Relaxed structures from a DFT study of interstitial Cu at the Ga core of the Lomer edge dislocation in GaAs (F-43m)

They can include metastable forms and reference structures, such as a clean host or a free molecule. Learned potentials proposed many of the starting structures, and made any amorphous part.

The defect in the dipole's cell (As280CuGa280, charge -1), relaxed in r2SCAN:
561
Lattice="19.9079 -20.1493 -2.0116 19.9108 20.1493 1.9971 0 0 16.0337" pbc="T T T"
Ga 11.852 -1.138 -0.067
Ga 19.935 -18.001 -0.011
As 22.033 -16.561 -0.012
As 18.08 -16.487 -0.008
Ga 24.434 -12.282 -0.007
Ga 20.448 -12.232 -0.007
Ga 16.547 -12.135 -0.009
Ga 12.634 -11.978 -0.008
As 26.52 -10.907 -0.011
As 22.462 -10.802 -0.007
As 10.619 -10.669 -0.008
As 14.638 -10.671 -0.008
As 18.532 -10.743 -0.009
Ga 8.632 -6.676 -0.009
Ga 12.602 -6.667 -0.01
Ga 16.502 -6.549 -0.009
Ga 20.384 -6.471 -0.008
Ga 24.402 -6.47 -0.008
Ga 28.49 -6.401 -0.008
Ga 32.56 -6.402 -0.008
As 10.613 -5.357 -0.01
As 6.724 -5.224 -0.01
As 14.501 -5.207 -0.01
As 18.368 -5.034 -0.006
As 22.336 -5.028 -0.008
As 26.377 -4.984 -0.006
As 34.672 -4.985 -0.013
As 30.525 -4.883 -0.009
Ga 9.34 -1.24 -0.043
Ga 5.396 -0.93 -0.013
Ga 1.494 -0.753 -0.001
Ga 15.736 -0.827 0.004
Ga 19.726 -0.742 -0.006
Ga 23.756 -0.7 -0.005
Ga 37.293 -0.703 -0.016
Ga 27.805 -0.629 -0.01
Ga 33.246 -0.63 -0.011
As 7.599 0.513 0.069
As 19.541 -19.401 1.993
Ga 18.303 -15.078 1.997
Ga 22.254 -15.136 1.994
As 20.336 -13.653 1.996
As 24.341 -13.736 1.995
As 16.476 -13.511 1.995
Ga 22.469 -9.357 1.997
Ga 26.513 -9.413 1.994
Ga 10.619 -9.328 1.996
Ga 14.629 -9.325 1.995
Ga 18.534 -9.348 1.995
As 8.609 -8.012 1.996
As 12.625 -8.006 1.995
As 16.578 -7.92 1.994
As 20.479 -7.895 1.997
As 24.482 -7.933 1.996
As 28.511 -7.899 1.997
Ga 10.627 -4.011 1.98
Ga 6.852 -3.843 1.976
Ga 14.375 -3.821 1.975
Ga 18.182 -3.625 2.001
Ga 22.153 -3.597 1.997
Ga 26.245 -3.523 1.999
Ga 34.802 -3.525 1.992
Ga 30.525 -3.379 1.996
As 8.81 -2.477 1.993
As 12.416 -2.454 1.954
As 5.084 -2.243 2.026
As 16.133 -2.212 2.007
As 20.068 -2.147 1.998
As 24.078 -2.121 2
As 36.971 -2.122 1.989
As 28.228 -2.016 1.995
As 32.82 -2.016 1.994
Ga 13.101 1.906 2.013
Ga 8.178 1.958 2.042
Ga 4.036 2.099 2.009
Ga 17.209 2.099 2.001
Ga 21.213 2.147 1.999
Ga 25.12 2.215 1.994
Ga 35.94 2.215 1.991
Ga 28.794 2.673 1.995
Ga 32.263 2.671 1.988
As 10.638 3.089 2.022
As 6.223 3.478 2.013
As 15.023 3.473 2.007
As 19.12 3.588 2.003
As 23.069 3.66 1.995
As 26.774 3.934 1.994
As 34.284 3.933 1.988
As 30.529 4.272 1.991
Ga 8.614 7.699 2.002
Ga 12.65 7.721 2.021
Ga 16.721 7.864 2.008
Ga 20.701 7.913 1.998
Ga 24.6 8.011 1.994
Ga 28.516 8.17 1.991
As 10.624 9.225 2.007
As 14.643 9.256 2.012
As 18.689 9.345 2.001
As 22.615 9.403 1.995
As 26.509 9.475 1.991
Ga 24.634 13.585 1.992
Ga 16.739 13.676 2.001
Ga 20.749 13.665 1.996
As 18.803 15.116 1.999
As 22.766 15.099 1.993
Ga 19.94 -17.999 3.997
As 22.036 -16.56 3.996
As 18.082 -16.487 4
Ga 24.432 -12.283 4
Ga 20.448 -12.232 4
Ga 16.546 -12.134 3.999
Ga 12.633 -11.977 4
As 26.513 -10.902 4.001
As 22.461 -10.802 4.001
As 10.618 -10.668 4
As 14.638 -10.67 4
As 18.531 -10.743 3.999
Ga 8.639 -6.662 3.994
Ga 12.601 -6.657 3.994
Ga 16.494 -6.541 3.991
Ga 20.384 -6.471 4.001
Ga 24.403 -6.472 4.001
Ga 28.49 -6.403 4.003
Ga 32.56 -6.403 4.002
As 10.618 -5.339 3.99
As 6.738 -5.204 3.986
As 14.495 -5.192 3.983
As 18.367 -5.035 4.004
As 22.337 -5.03 4.001
As 26.378 -4.985 4.004
As 34.673 -4.985 3.996
As 30.525 -4.884 4.001
Ga 9.414 -1.201 4.012
Ga 11.847 -1.217 3.997
Ga 5.535 -0.812 4.007
Ga 15.706 -0.819 4.01
Ga 1.519 -0.743 4.007
Ga 19.715 -0.741 4.002
Ga 23.75 -0.699 4.003
Ga 37.303 -0.699 3.992
Ga 27.803 -0.629 3.998
Ga 33.25 -0.629 3.997
As 7.742 0.538 4.011
As 13.508 0.532 4.016
As 3.663 0.699 4.01
As 17.576 0.699 4.005
As 21.605 0.747 4.004
As 25.622 0.838 3.999
As 35.436 0.841 3.995
As 29.283 1.335 3.999
As 31.772 1.335 3.993
Ga 10.622 4.626 4.032
Ga 6.401 4.924 4.019
Ga 14.843 4.913 4.013
Ga 18.896 5.009 4.007
Ga 22.846 5.068 3.999
Ga 26.683 5.304 3.998
Ga 34.375 5.304 3.993
Ga 30.53 5.571 3.995
As 8.588 6.201 4.013
As 12.657 6.202 4.016
As 16.806 6.408 4.009
As 20.813 6.493 4.001
As 24.67 6.636 3.999
As 28.521 6.837 3.995
As 32.537 6.838 3.994
Ga 10.618 10.734 4.011
Ga 14.638 10.741 4.016
Ga 18.675 10.786 4.005
Ga 22.608 10.794 4
Ga 26.517 10.819 3.995
As 12.634 12.25 4.01
As 16.666 12.218 4.008
As 20.663 12.247 4.003
As 24.565 12.22 3.996
Ga 18.984 16.548 4.003
Ga 22.941 16.5 4.004
As 21.071 17.997 4.003
As 19.54 -19.401 6
Ga 18.301 -15.077 6.004
Ga 22.251 -15.135 6
As 20.334 -13.652 6.004
As 24.34 -13.737 6.002
As 16.475 -13.51 6.003
Ga 22.467 -9.356 6.005
Ga 26.513 -9.415 6.008
Ga 10.62 -9.322 6.001
Ga 14.627 -9.32 6.002
Ga 18.529 -9.344 6
As 8.612 -8.003 5.999
As 12.624 -7.999 6
As 16.573 -7.913 5.998
As 20.478 -7.895 6.005
As 24.481 -7.934 6.007
As 28.511 -7.902 6.008
Ga 10.618 -4.016 6.001
Ga 6.845 -3.853 5.999
Ga 14.394 -3.852 6.002
Ga 18.18 -3.621 6.007
Ga 22.152 -3.596 6.004
Ga 26.244 -3.523 6.007
Ga 34.805 -3.523 5.999
Ga 30.525 -3.379 6.004
As 8.792 -2.499 5.998
As 12.444 -2.502 5.998
As 5.111 -2.215 6.001
As 16.126 -2.213 6.01
As 20.066 -2.146 6.006
As 24.077 -2.121 6.007
As 36.975 -2.12 5.996
As 28.228 -2.016 6.003
As 32.822 -2.015 6.002
Ga 8.184 1.923 6.016
Ga 13.067 1.914 6.018
Ga 4.046 2.107 6.012
Ga 17.195 2.102 6.009
Ga 21.206 2.148 6.008
Ga 25.117 2.215 6.003
Ga 35.942 2.216 5.999
Ga 28.793 2.672 6.003
Ga 32.263 2.672 5.996
As 10.622 3.095 6.028
As 6.236 3.47 6.013
As 15.006 3.468 6.013
As 19.111 3.586 6.01
As 23.065 3.659 6.003
As 26.772 3.933 6.002
As 34.284 3.933 5.997
As 30.529 4.272 5.999
Ga 8.605 7.71 6.018
Ga 12.634 7.705 6.022
Ga 16.712 7.858 6.013
Ga 20.697 7.912 6.005
Ga 24.599 8.011 6.002
Ga 28.516 8.171 5.999
As 10.62 9.225 6.017
As 14.632 9.245 6.017
As 18.682 9.34 6.007
As 22.612 9.401 6.003
As 26.508 9.475 6
Ga 24.649 13.599 5.992
Ga 16.741 13.677 6.012
Ga 20.754 13.669 6.007
As 18.807 15.118 6.009
As 22.772 15.101 6.008
Ga 19.932 -18.001 8.004
As 22.028 -16.561 8.002
As 18.077 -16.487 8.008
Ga 24.43 -12.28 8.004
Ga 20.444 -12.229 8.006
Ga 16.544 -12.132 8.006
Ga 12.633 -11.975 8.007
As 26.519 -10.911 8.014
As 22.459 -10.801 8.008
As 10.619 -10.665 8.006
As 14.637 -10.667 8.006
As 18.529 -10.739 8.005
Ga 8.636 -6.666 8.006
Ga 12.601 -6.662 8.008
Ga 16.502 -6.551 8.009
Ga 20.384 -6.471 8.009
Ga 24.402 -6.47 8.009
Ga 28.49 -6.402 8.01
Ga 32.56 -6.403 8.009
As 10.617 -5.347 8.007
As 6.729 -5.217 8.003
As 14.505 -5.208 8.011
As 18.367 -5.035 8.011
As 22.336 -5.029 8.009
As 26.377 -4.984 8.011
As 34.673 -4.985 8.003
As 30.525 -4.884 8.008
Ga 9.403 -1.225 8.006
Ga 11.838 -1.226 8.005
Ga 5.534 -0.82 8.001
Ga 15.7 -0.821 8.013
Ga 1.519 -0.742 8.014
Ga 19.712 -0.74 8.01
Ga 23.749 -0.699 8.011
Ga 37.303 -0.699 7.999
Ga 27.803 -0.629 8.006
Ga 33.249 -0.629 8.005
As 7.739 0.526 8.005
As 13.499 0.526 8.014
As 3.663 0.696 8.011
As 17.571 0.698 8.011
As 21.603 0.747 8.011
As 25.621 0.838 8.006
As 35.435 0.84 8.003
As 29.282 1.335 8.007
As 31.771 1.335 8.001
Ga 10.617 4.621 8.033
Ga 6.398 4.918 8.012
Ga 14.84 4.908 8.018
Ga 18.893 5.009 8.014
Ga 22.845 5.068 8.007
Ga 26.683 5.304 8.006
Ga 34.374 5.305 8.001
Ga 30.529 5.571 8.003
As 8.585 6.198 8.022
As 12.653 6.194 8.027
As 16.803 6.406 8.017
As 20.811 6.492 8.008
As 24.669 6.636 8.006
As 28.521 6.838 8.003
As 32.537 6.839 8.002
Ga 10.618 10.73 8.023
Ga 14.632 10.732 8.022
Ga 18.673 10.785 8.009
Ga 22.613 10.799 8.003
Ga 26.521 10.824 8
As 12.633 12.246 8.019
As 16.663 12.213 8.015
As 20.662 12.245 8.007
As 24.57 12.228 7.997
Ga 22.964 16.526 8.003
Ga 18.99 16.552 8.011
As 21.078 18.002 8.008
As 19.524 -19.404 10.007
Ga 18.298 -15.077 10.012
Ga 22.244 -15.136 10.004
As 24.334 -13.732 10.007
As 20.33 -13.65 10.01
As 16.474 -13.509 10.01
Ga 22.469 -9.358 10.014
Ga 26.512 -9.413 10.013
Ga 10.62 -9.326 10.012
Ga 14.629 -9.324 10.012
Ga 18.533 -9.348 10.013
As 8.609 -8.011 10.009
As 12.625 -8.004 10.012
As 16.577 -7.919 10.015
As 20.479 -7.896 10.014
As 24.481 -7.934 10.014
As 28.511 -7.901 10.014
Ga 10.617 -4.016 10.014
Ga 6.842 -3.857 10.008
Ga 14.389 -3.845 10.017
Ga 18.18 -3.622 10.014
Ga 22.152 -3.596 10.012
Ga 26.244 -3.523 10.015
Ga 34.802 -3.524 10.006
Ga 30.525 -3.379 10.012
As 8.789 -2.501 10.012
As 12.437 -2.493 10.017
As 5.085 -2.243 9.981
As 16.128 -2.213 10.016
As 20.067 -2.146 10.013
As 24.078 -2.121 10.015
As 36.97 -2.122 10.002
As 28.229 -2.016 10.01
As 32.819 -2.016 10.009
Ga 8.156 1.921 9.996
Ga 13.086 1.895 10.024
Ga 4.028 2.099 10.013
Ga 17.202 2.099 10.016
Ga 21.209 2.147 10.016
Ga 25.118 2.215 10.011
Ga 35.938 2.215 10.007
Ga 28.793 2.673 10.011
Ga 32.261 2.672 10.005
As 10.617 3.061 10.026
As 6.218 3.468 10.012
As 15.012 3.465 10.02
As 19.115 3.586 10.017
As 23.067 3.659 10.011
As 26.773 3.934 10.01
As 34.282 3.933 10.005
As 30.528 4.272 10.008
Ga 8.611 7.691 10.033
Ga 12.633 7.692 10.035
Ga 16.716 7.861 10.017
Ga 20.7 7.914 10.01
Ga 24.601 8.013 10.008
Ga 28.516 8.173 10.006
As 10.62 9.217 10.03
As 14.63 9.239 10.028
As 18.685 9.342 10.012
As 22.615 9.404 10.007
As 26.51 9.478 10.004
Ga 24.642 13.592 10.004
Ga 16.74 13.676 10.016
Ga 20.753 13.669 10.007
As 18.805 15.117 10.013
As 22.771 15.102 9.999
As 7.648 0.46 11.945
Ga 19.907 -18.004 12.012
As 21.986 -16.552 12.012
As 18.063 -16.484 12.017
Ga 24.436 -12.283 12.015
Ga 20.448 -12.232 12.017
Ga 16.547 -12.135 12.015
Ga 12.633 -11.977 12.017
As 26.52 -10.907 12.017
As 22.463 -10.804 12.018
As 10.618 -10.668 12.016
As 14.638 -10.67 12.016
As 18.533 -10.744 12.016
Ga 8.634 -6.673 12.014
Ga 12.602 -6.664 12.017
Ga 16.5 -6.548 12.02
Ga 20.384 -6.471 12.017
Ga 24.402 -6.47 12.017
Ga 28.49 -6.402 12.018
Ga 32.56 -6.402 12.016
As 10.614 -5.354 12.015
As 6.724 -5.226 12.008
As 14.5 -5.204 12.023
As 18.367 -5.034 12.018
As 22.336 -5.029 12.017
As 26.377 -4.984 12.019
As 34.672 -4.986 12.011
As 30.525 -4.884 12.016
Ga 9.395 -1.219 12.018
Ga 11.84 -1.199 12.017
Ga 5.463 -0.868 11.977
Ga 1.496 -0.751 12.019
Ga 15.71 -0.82 12.017
Ga 19.719 -0.742 12.017
Ga 23.753 -0.7 12.019
Ga 37.293 -0.702 12.007
Ga 27.805 -0.629 12.014
Ga 33.245 -0.63 12.014
As 13.527 0.532 12.035
As 3.63 0.688 12.012
As 17.585 0.695 12.018
As 21.611 0.746 12.019
As 25.625 0.837 12.014
As 35.428 0.839 12.011
As 29.282 1.336 12.015
As 31.77 1.335 12.009
Ga 10.639 4.558 12.035
Ga 6.39 4.928 11.995
Ga 14.863 4.911 12.021
Ga 18.904 5.009 12.02
Ga 22.85 5.069 12.015
Ga 26.685 5.306 12.014
Ga 34.372 5.306 12.008
Ga 30.53 5.572 12.011
As 8.599 6.167 12.046
As 12.658 6.175 12.045
As 16.817 6.413 12.02
As 20.818 6.496 12.014
As 24.673 6.638 12.013
As 28.522 6.84 12.01
As 32.536 6.841 12.009
Ga 10.619 10.731 12.029
Ga 14.636 10.736 12.026
Ga 18.674 10.785 12.016
Ga 22.609 10.794 12.013
Ga 26.517 10.82 12.01
As 12.634 12.248 12.026
As 16.664 12.215 12.021
As 20.662 12.246 12.012
As 24.565 12.22 12.008
Ga 18.983 16.548 12.017
Ga 22.944 16.507 12.001
As 21.069 17.997 12.011
As 19.525 -19.402 14.019
Ga 18.301 -15.078 14.022
Ga 22.251 -15.136 14.021
As 20.335 -13.652 14.022
As 24.344 -13.735 14.021
As 16.476 -13.511 14.02
Ga 22.469 -9.358 14.022
Ga 26.512 -9.413 14.021
Ga 10.619 -9.329 14.021
Ga 14.63 -9.326 14.021
Ga 18.535 -9.349 14.021
As 8.608 -8.013 14.019
As 12.625 -8.008 14.02
As 16.578 -7.921 14.022
As 20.48 -7.896 14.022
As 24.481 -7.933 14.022
As 28.512 -7.9 14.022
Ga 10.612 -4.028 14.022
Ga 6.827 -3.879 14.016
Ga 14.388 -3.838 14.027
Ga 18.18 -3.623 14.022
Ga 22.152 -3.596 14.021
Ga 26.245 -3.523 14.023
Ga 34.8 -3.525 14.016
Ga 30.524 -3.38 14.02
As 8.775 -2.518 14.002
As 12.421 -2.493 14.012
As 5.074 -2.259 13.988
As 16.13 -2.211 14.024
As 20.068 -2.147 14.022
As 24.078 -2.121 14.024
As 36.967 -2.123 14.012
As 28.229 -2.016 14.019
As 32.818 -2.017 14.018
Ga 7.7 1.75 13.985
Ga 13.223 1.948 14.036
Ga 3.957 2.091 14.018
Ga 17.255 2.101 14.024
Ga 21.23 2.147 14.024
Ga 25.127 2.214 14.019
Ga 35.929 2.214 14.015
Ga 28.795 2.673 14.02
Ga 32.259 2.672 14.013
As 6.096 3.528 14.024
As 15.116 3.494 14.029
As 19.152 3.592 14.026
As 23.082 3.661 14.019
As 26.777 3.935 14.018
As 34.278 3.935 14.013
As 30.528 4.274 14.015
Ga 8.611 7.698 14.036
Ga 12.642 7.706 14.035
Ga 16.718 7.86 14.027
Ga 20.7 7.912 14.02
Ga 24.6 8.012 14.018
Ga 28.516 8.171 14.015
As 10.622 9.22 14.033
As 14.637 9.246 14.031
As 18.686 9.343 14.022
As 22.614 9.403 14.018
As 26.508 9.476 14.014
Ga 24.635 13.585 14.013
Ga 16.739 13.676 14.025
Ga 20.748 13.664 14.016
As 18.803 15.116 14.021
As 22.764 15.096 14.006
As 10.89 3.044 14.124
Cu 9.83 1.126 15.067
As 13.573 0.546 16.033
As 3.632 0.698 16.034
As 17.598 0.699 16.03
As 21.615 0.746 16.029
As 25.626 0.838 16.024
As 35.429 0.84 16.021
As 29.283 1.336 16.024
As 31.771 1.335 16.018
Ga 14.874 4.917 16.04
Ga 18.909 5.01 16.032
Ga 22.852 5.068 16.024
Ga 26.686 5.305 16.023
Ga 34.374 5.304 16.018
Ga 30.531 5.571 16.02
As 8.616 6.176 16.031
As 16.825 6.417 16.038
As 20.821 6.496 16.026
As 24.674 6.638 16.023
As 28.523 6.839 16.02
As 32.538 6.839 16.019
Ga 10.62 10.733 16.035
Ga 14.636 10.738 16.035
Ga 18.674 10.785 16.027
Ga 22.608 10.793 16.023
Ga 26.516 10.818 16.02
As 12.634 12.249 16.033
As 16.664 12.215 16.03
As 20.661 12.246 16.024
As 24.564 12.22 16.019
Ga 18.979 16.546 16.027
Ga 22.93 16.494 16.014
As 21.064 17.995 16.023
Ga 10.705 4.628 16.073
Ga 6.408 4.928 16.058
As 12.695 6.221 16.053
